{"formula": "CsCl-type uranium antimonide", "case": "(110) slab, 13.0 Å film", "xc": "MGGAC", "total magnetic moment per atom [Bohr magnetons per atom]": 1.49}
{"formula": "Co3In2O8", "sg": "No. 12", "case": "(110) slab, 9.9 Å film", "xc": "r²SCAN", "total magnetic moment per atom [Bohr magnetons per atom]": 0.18}
{"formula": "Fe5Sb4", "sg": "No. 87", "xc": "GGA-PBEsol", "total magnetic moment per atom [Bohr magnetons per atom]": 0.82}
{"formula": "MnFe6Al5", "sg": "No. 65", "xc": "GGA-PBEsol", "total magnetic moment per atom [Bohr magnetons per atom]": 0.37}
{"formula": "Co5CuGa4", "sg": "No. 123", "xc": "HSE", "remark": "doubtful: the run may have ended in a false, metastable or unconverged electronic or spin state", "total magnetic moment per atom [Bohr magnetons per atom]": 0.59}
{"formula": "Ti2Co3Al2", "sg": "No. 160", "xc": "HSEsol", "total magnetic moment per atom [Bohr magnetons per atom]": 0.87}
{"formula": "Fe4Ni5", "case": "(100) film, about 11 Å thick ({110} on the underlying cubic axes), with Mn for the outermost Fe", "xc": "HISS", "total magnetic moment per atom [Bohr magnetons per atom]": 1.88}
{"formula": "YMnGe", "case": "film with its surfaces parallel to the (001) planes, about 14 Å thick (on the ordered crystal's own axes), with La for the outermost Y", "xc": "HSE", "total magnetic moment per atom [Bohr magnetons per atom]": 1.18}
{"formula": "Ta2Nb2CrN5", "sg": "I4mm", "case": "(110) surface, 4.3 Å film", "xc": "GGA-PBEsol", "remark": "not the ground state", "total magnetic moment per atom [Bohr magnetons per atom]": 0.11}
{"formula": "PtNi3", "sg": "No. 12", "case": "(010) slab, 5.2 Å film", "xc": "r²SCAN", "total magnetic moment per atom [Bohr magnetons per atom]": 0.71}
{"formula": "CoPdNi5", "sg": "No. 160", "case": "(11-20) slab, 3.8 Å film", "xc": "vdW-DF-C09", "total magnetic moment per atom [Bohr magnetons per atom]": 0.85}
{"formula": "TiVGe", "sg": "No. 129", "case": "(001) slab, 21.0 Å film", "xc": "BLYP", "total magnetic moment per atom [Bohr magnetons per atom]": 0.13}
{"formula": "MnPt2Se6", "sg": "No. 12", "xc": "HSE", "total magnetic moment per atom [Bohr magnetons per atom]": 0.33}
{"formula": "Cu4MnSe4", "sg": "I-42m", "case": "(001) surface, 11.1 Å film", "xc": "HSE", "total magnetic moment per atom [Bohr magnetons per atom]": 0.33}
{"formula": "manganese tetraboride", "sg": "No. 58", "case": "(010) slab, 13.3 Å film", "xc": "GGA-PBEsol", "total magnetic moment per atom [Bohr magnetons per atom]": 0.09}
{"formula": "titanium(III) chloride", "sg": "No. 15", "xc": "r²SCAN+D3(BJ)", "total magnetic moment per atom [Bohr magnetons per atom]": 0.25}
{"formula": "La2FeAlO6", "sg": "No. 87", "case": "(100) slab, 8.1 Å film", "xc": "r²SCAN", "remark": "not the ground state", "total magnetic moment per atom [Bohr magnetons per atom]": 0.50}
{"formula": "TaWCo6", "sg": "No. 25", "xc": "GGA-PBEsol", "total magnetic moment per atom [Bohr magnetons per atom]": 0.30}
{"formula": "TiAlO3", "sg": "No. 62", "xc": "GGA-PBEsol", "total magnetic moment per atom [Bohr magnetons per atom]": 0.20}
{"formula": "Hf2Ti2VSe10", "sg": "No. 12", "xc": "rVV10", "total magnetic moment per atom [Bohr magnetons per atom]": 0.09}
{"formula": "nickel metasilicate", "sg": "No. 15", "xc": "BEEF-vdW", "total magnetic moment per atom [Bohr magnetons per atom]": 0.40}
{"formula": "RhPtNi2", "sg": "No. 119", "xc": "optB88-vdW", "total magnetic moment per atom [Bohr magnetons per atom]": 0.34}
{"formula": "Ti4CuNiAl6", "sg": "P-3m1", "xc": "HSE", "total magnetic moment per atom [Bohr magnetons per atom]": 0.38}
{"formula": "Ta4Rh", "case": "film with its surfaces parallel to the (110) planes, about 10 Å thick ({310} on the underlying cubic axes), with V for the outermost Ta", "xc": "TASK", "total magnetic moment per atom [Bohr magnetons per atom]": 0.76}